crystal	symmetry	case	functional	computed band gap [eV]
TaNbP2	Pc	(010) surface, 4.7 Å film	HSE06 hybrid DFT	0.00